organosilicate glass (SiCOH) with two methyl groups to three Si (modelled as Si27C18O45H54), one Cl2 molecule, at one cell's bottleneck, centred 1.74 Å from the nearest atom of the undisturbed glass, closest contact Cl to H 2.47 Å, at the transition state; r2SCAN+rVV10 (remark: the glass is a bond-switching model; for the intact gas, which may also react with the glass; what the saddle joins is unconfirmed; a lower path may be missing; the top is approximate, as no saddle converged); QTAIM charge of the molecule: -0.01 e; molecular bond length: 1.973 Å; maximum host-atom displacement: 1.97 Å; strain energy of the glass network: 0.56 eV
Si36N22C28H54 model of a-SiCN:H at 39 at% H, one H2 molecule, site of lowest insertion energy in one supercell, nearest atom of the unperturbed glass 2.4 Å from its center, tightest contact H–H 2.39 Å, thermal motion neglected; r2SCAN+rVV10 (remark: the glass is a bond-switching model); QTAIM charge of the molecule: -0.01 e; molecular bond length: 0.749 Å; maximum host-atom displacement: 0.06 Å; strain energy of the glass network: 0.00 eV
low-density amorphous SiO2, one N2 molecule, guest at the saddle point, in the migration bottleneck of one glass model, centred 2.89 Å from the nearest atom before gas insertion, tightest contact N to O 2.94 Å; r2SCAN+rVV10 (remark: the glass is a bond-switching model; the top is approximate, as no saddle converged); QTAIM charge of the molecule: 0.00 e; molecular bond length: 1.112 Å; maximum host-atom displacement: 0.08 Å; strain energy of the glass network: 0.01 eV
amorphous TiO2, one H2 molecule, at one cell's bottleneck, in a ring of 5 Ti and 5 O atoms, centred 1.11 Å from the nearest atom of the undisturbed glass, closest contact H to O 1.98 Å, at the transition state; r2SCAN+rVV10 (remark: a learned potential made the glass; for the intact gas, which may also react with the glass); QTAIM charge of the molecule: 0.00 e; molecular bond length: 0.749 Å; maximum host-atom displacement: 1.16 Å; strain energy of the glass network: 0.89 eV
hydrogen-free a-SiOC containing 9 at.% carbon (Si42C10O64 cell), one NH3 molecule, static geometry at the minimum-energy site of one simulation cell, centre 2.38 Å from the closest atom of the guest-free glass, closest contact N···Si = 1.97 Å; r2SCAN+rVV10 (remark: the glass is a bond-switching model; for the intact gas, which may also react with the glass); QTAIM charge of the molecule: 0.08 e; greatest distance between bonded atoms of the molecule: 1.026 Å; maximum host-atom displacement: 0.35 Å; strain energy of the glass network: 1.16 eV
phosphorus-doped oxide (PSG) with 1 P per 8 Si (Si32P4O74 cell), one CH4 molecule, guest at the saddle point, in the migration bottleneck of one glass model, centred 2.82 Å from the nearest atom before gas insertion, tightest contact H to O 2.44 Å; r2SCAN+rVV10 (remark: the glass is a bond-switching model; bonds of the glass change; the gas only turns or shifts at the saddle; counted from a lower form of the glass; one of the path's saddles is unconfirmed, so the barrier may be too low); QTAIM charge of the molecule: 0.01 e; greatest distance between bonded atoms of the molecule: 1.088 Å; maximum host-atom displacement: 1.57 Å; strain energy of the glass network: 1.25 eV
a-C:H with a hydrogen content of 36 at.% (simulation cell C96H54), one N2 molecule, static geometry at the minimum-energy site of one simulation cell, centre 2.33 Å from the closest atom of the guest-free glass, closest contact N···H = 2.41 Å; r2SCAN+rVV10 (remark: the glass is a bond-switching model; for the intact gas, which may also react with the glass); QTAIM charge of the molecule: -0.05 e; molecular bond length: 1.113 Å; maximum host-atom displacement: 0.19 Å; strain energy of the glass network: 0.03 eV
TiSi2O6 (amorphous), one H2 molecule, static geometry at the minimum-energy site of one simulation cell, centre 3.09 Å from the closest atom of the guest-free glass, closest contact H···O = 2.90 Å; r2SCAN+rVV10 (remark: a learned potential made the glass); QTAIM charge of the molecule: 0.00 e; molecular bond length: 0.747 Å; maximum host-atom displacement: 0.02 Å; strain energy of the glass network: 0.00 eV
amorphous SiOCN containing 11 atomic percent hydrogen (modeled as Si40O40N18C10H14), one CO2 molecule, at one cell's bottleneck, in a ring of 8 Si, 1 C, 1 N and 6 O atoms, centred 1.93 Å from the nearest atom of the undisturbed glass, closest contact O to O 2.40 Å, at the transition state; r2SCAN+rVV10 (remark: the glass is a bond-switching model; for the intact gas, which may also react with the glass); QTAIM charge of the molecule: -0.05 e; greatest distance between bonded atoms of the molecule: 1.169 Å; maximum host-atom displacement: 1.35 Å; strain energy of the glass network: 0.85 eV
amorphous SiBCN with 8% H (modelled as Si28B24N54C8H10), one HF molecule, at one cell's bottleneck, centred 2.05 Å from the nearest atom of the undisturbed glass, closest contact H to N 2.08 Å, at the transition state; r2SCAN+rVV10 (remark: the glass is a bond-switching model; for the intact gas, which may also react with the glass; the gas reacts beyond the saddle); QTAIM charge of the molecule: -0.06 e; molecular bond length: 0.951 Å; maximum host-atom displacement: 0.34 Å; strain energy of the glass network: 0.21 eV
Si36F8O68 model of FSG (SiOF) containing 7 atom % F, one NH3 molecule, static geometry at the minimum-energy site of one simulation cell, centre 2.38 Å from the closest atom of the guest-free glass, closest contact N···Si = 1.99 Å; r2SCAN+rVV10 (remark: the glass is a bond-switching model); QTAIM charge of the molecule: 0.06 e; greatest distance between bonded atoms of the molecule: 1.022 Å; maximum host-atom displacement: 0.33 Å; strain energy of the glass network: 1.21 eV
amorphous silicon nitride with 20 at.% incorporated H (SiN:H, simulated as Si44N62H26), one HF molecule, at the top of the barrier for crossing a ring of 9 Si and 9 N at one periodic cell's bottleneck, centred 1.58 Å from the nearest atom of the undisturbed structure, closest gas–glass contact H–N 1.40 Å; r2SCAN+rVV10 (remark: the glass is a bond-switching model; for the intact gas, which may also react with the glass); QTAIM charge of the molecule: -0.13 e; molecular bond length: 1.047 Å; maximum host-atom displacement: 1.11 Å; strain energy of the glass network: 0.48 eV
low-k organosilicate glass (SiCOH) with a 1:1 CH3:Si ratio (Si22C22O33H66 supercell), one H2 molecule, site of lowest insertion energy in one supercell, nearest atom of the unperturbed glass 2.39 Å from its center, tightest contact H–H 2.47 Å, thermal motion neglected; r2SCAN+rVV10 (remark: the glass is a bond-switching model); QTAIM charge of the molecule: 0.00 e; molecular bond length: 0.747 Å; maximum host-atom displacement: 0.20 Å; strain energy of the glass network: 0.01 eV
organosilicate glass (SiCOH) with CH2 as a quarter of its bridges (modelled as Si32C16O48H32), one NO molecule, at one cell's bottleneck, centred 1.82 Å from the nearest atom of the undisturbed glass, closest contact O to H 2.21 Å, at the transition state; r2SCAN+rVV10 (remark: the glass is a bond-switching model; the search can miss sites where the gas takes an electron or reacts); QTAIM charge of the molecule: -0.02 e; integrated spin density on the molecule divided by the free-molecule value: 0.97; molecular bond length: 1.166 Å; maximum host-atom displacement: 0.67 Å; strain energy of the glass network: 0.13 eV
SiO2 (amorphous, Si:OH = 6:1, model formula Si36O75H6), one H2 molecule, site of lowest insertion energy in one supercell, nearest atom of the unperturbed glass 2.58 Å from its center, tightest contact H–H 2.48 Å, thermal motion neglected; r2SCAN+rVV10 (remark: the glass is a bond-switching model); QTAIM charge of the molecule: 0.01 e; molecular bond length: 0.747 Å; maximum host-atom displacement: 0.16 Å; strain energy of the glass network: 0.00 eV
methyl-terminated OSG (SiCOH) with Me/Si ≈ 0.33 (Si30C10O55H30 cell), one H2O molecule, static geometry at the minimum-energy site of one simulation cell, centre 2.73 Å from the closest atom of the guest-free glass, closest contact H···O = 2.15 Å; r2SCAN+rVV10 (remark: the glass is a bond-switching model); QTAIM charge of the molecule: -0.02 e; greatest distance between bonded atoms of the molecule: 0.970 Å; maximum host-atom displacement: 0.40 Å; strain energy of the glass network: 0.04 eV